Computed values

Calculations on Ga2Al2PSbAs2 (space group Fmm2, #42) with WC yield a Ga2Al2PAs3–Ga2Al2PSb3 mixing energy (Fmm2 endmembers as reference) of 7.830 meV/atom.